compound	system	functional	remark	result
gas-phase reaction Lu(OiPr)3 → LuH(OiPr)2 + Me2CO	-	transition-state theory on ωB97M(2)//PBE0-D3(BJ)	not checked against measurements; the saddle lies below the separated products	log10 of the high-pressure rate constant in s⁻¹ (200 °C) -4.9; log10 of the high-pressure rate constant in s⁻¹ (300 °C) -0.7; log10 of the high-pressure rate constant in s⁻¹ (400 °C) 2.3
isolated Al⁰–Y⁰ atom pair	lowest electronic state found, relative to the separate atoms	scalar-relativistic r2SCAN	not checked against measurements	interaction energy (0.5 Å apart) 1042.2 eV; interaction energy (0.6 Å apart) 584.3 eV; interaction energy (0.7 Å apart) 351.2 eV; interaction energy (0.8 Å apart) 227.8 eV; interaction energy (0.9 Å apart) 154.8 eV; interaction energy (1 Å apart) 106.5 eV
aqueous conversion of [Pb(NH2OH)2(H2O)3]²⁺ (roughly square pyramidal, singlet, ligand bound by 1 O on N and 1 amine N, protonated at O on N and amine N) to [Pb(NH2OH)2(H2O)2]²⁺ (seesaw, singlet, ligand bound by 1 O on N and 1 amine N, protonated at O on N and amine N)	balanced by liquid water; ligand, in any protonation state: hydroxylamine	LC-ωPBE-D3(BJ)/SMD//B3LYP-D4 with no outer waters	not checked against measurements	standard Gibbs energy change at 25 °C -4.8 kJ/mol
missing O atom with S added, near the boundary of amorphous SiO2 on amorphous InGaZnO4 (model 2)	6.6 Å into the amorphous InGaZnO4 from interface 1	DFT-HSE06	one site in one model	net spin moment (charge state 0) 0.00 μB; length of the S atom's shortest bond, to Ga (charge state 0) 2.235 Å; intrinsic atomic orbital (IAO) charge of the S atom (charge state 0) -0.22 e
solution-phase Si-Si bond oxidation of Si(SiH3)F2-SiH3 (Si cluster model, oxidizer: Cl2, solvent: water)	3 further explicit waters, etchant at 1 mol/L, multistep oxidation	ωB97M-V/C-PCM//B3LYP-D4	this method missed its lab check	Gibbs energy barrier at 25 °C (largest rise from the reactants or any minimum reached first) 77.6 kJ/mol; log10 of the Eyring rate per bond in s⁻¹ (25 °C, 1 mol/L of etchant) -0.8
α-AlF3 (01-12) surface with one additional AlF3 unit on it	ligand transfer F* + SiCl4 → Cl* + SiFCl3, which hands Cl to the added Al atom (originally bonded to 5 F), 1.92 nm² cell	ωB97M-V//r2SCAN+rVV10	r2SCAN+rVV10 missed its lab check on barriers; a higher saddle may lie on the way; the barrier may be largely the molecule's release from another site; the product has a lower form	overall barrier (largest rise from any state to a later one, desorption included) 1.38 eV
Si(100)-(2×1) with two Cl per dimer, one on each dimer atom	reaction SiH4 → SiH3* + H* (opening one of the surface's Si-Si bonds), 1.18 nm² cell, gas at 10 Pa	transition-state theory on rev-vdW-DF2//r2SCAN+rVV10	this method missed its lab check on sticking probabilities; with estimated vibrations	log10 of the rate constant of the reaction from the adsorbed state in s⁻¹ (250 °C) -10.7
one Cu atom on free-standing monolayer 1T-HfS2 with two S vacancies, one in each face and as close as they can be	at the transition state for passing through	r2SCAN+rVV10	the spin state depends on the k-mesh	Hirshfeld moment of Cu 0.01 μB; net spin moment 1 μB
formation of SiOCH(CH3)2* and an adsorbed hydrogen atom from SiHOCH(CH3)2* on silicon-terminated C49-type TiSi2(021) (Miller indices for a < c < b)	-	harmonic transition-state theory on rev-vdW-DF2	this method missed its lab check on barriers; the surface itself rearranges	log10 of the forward rate constant in s⁻¹ (200 °C) 12.6; log10 of the forward rate constant in s⁻¹ (300 °C) 12.9; log10 of the forward rate constant in s⁻¹ (400 °C) 13.0
HfF4 + Zn(C2H5)2 → Hf(C2H5)F3 + Zn(C2H5)F (gas-phase ligand exchange)	-	CCSD(T)//ωB97X-D3(BJ)	not checked against measurements	reaction enthalpy at 298 K 106.2 kJ/mol
amorphous mixed oxide of indium, gallium and zinc in the atomic proportions 3:2:1	In atom (neighbours O at 2.06, 2.07, 2.10, 2.10 and 2.48 Å; nearest metal Ga at 3.02 Å; 2.33 Å from the defect) at an O vacancy (charge +1; the missing O was bonded to 3 In and 1 Ga; nearest metals Ga at 1.5 Å, In at 1.9 Å, In at 2.3 Å, In at 2.9 Å and Ga at 3.7 Å)	LAK on r2SCAN geometries	a learned potential made the glass; this form is never the stable one in HSE06	net s spin on the atom (in its PAW sphere) -0.002 electrons; net p spin on the atom (in its PAW sphere) -0.002 electrons; net d spin on the atom (in its PAW sphere) 0.004 electrons
the gas-phase dissociative electron attachment e⁻ + Ge(O)Me → GeO + CH3⁻	-	PBE0-D3(BJ)//ωB97X-D3(BJ)	not checked against measurements	thermochemical threshold energy at 0 K 0.77 eV